compound & system & theory & remark & reaction energy with each species adsorbed separately [eV] \\
\hline
decomposition of adsorbed Zn(acac) to adsorbed Zn and adsorbed acac on the (0001) surface of ruthenium & acac: acetylacetonate & optB88-vdW//rev-vdW-DF2 & this method puts whole depositions too far uphill & -0.37 \\
Cp(ads) + O(ads) → cyclo[CCHCHCHCH](ads) + OH(ads) on the Mo(111) surface & - & r2SCAN+rVV10//rev-vdW-DF2 & not checked against measurements & 0.50 \\